orthorhombic Sm$_{3}$ThAs$_{4}$ (Cmmm)
functional: r2SCAN+rVV10
bulk modulus: 88 GPa

GeClF3 (Cmc21)
functional: hybrid DFT (HSE06)
computed least direct gap: 6.36 eV
computed band gap with spin-orbit coupling: 6.32 eV

orthorhombic Na$_{3}$AlP$_{2}$(010) slab (Ibam)
functional: DFT (r2SCAN)
ionization energy: 2.73 eV

monoclinic Sr$_{2}$Rh$_{2}$Ga(11-1) slab (C2/c)
functional: RPA, on RPBE's structures
adsorption energy of H in the RPA: -0.94 eV

tetragonal LaRuGeH (P4/nmm)
functional: DFT (r2SCAN)
bulk modulus: 85 GPa

stannite Cu2ZnGeS4 (I-42m), (112) surface
functional: r2SCAN+rVV10
remark: may be polar
surface energy: 0.74 J/m2

trigonal ordered Mg$_{0.5}$Cd$_{0.5}$Se$_{0.5}$S$_{0.5}$ (P3m1)
functional: hybrid DFT (HSE06)
energy of formation: -1.11 eV/atom

monoclinic Zr$_{4}$N$_{5}$(201) slab (C2/m)
functional: DFT (r2SCAN)
surface energy: 1.29 J/m2

orthorhombic CuMnVO$_{4}$ (Cmcm)
functional: r2SCAN+U+rVV10
energy of formation: -1.94 eV/atom

okayamalite (Ca$_{2}$SiB$_{2}$O$_{7}$)
functional: DFT (r2SCAN)
net moment: 0.00 μB/atom

orthorhombic MgFe$_{2}$Sb$_{2}$O$_{9}$ (Pnma)
functional: r2SCAN+U
energy of formation: -1.60 eV/atom

InNbO4 (P2/c)
functional: DD-r2SCANH with spin-orbit coupling
excess of the least direct gap over the band gap by DD-r2SCANH: 0.13 eV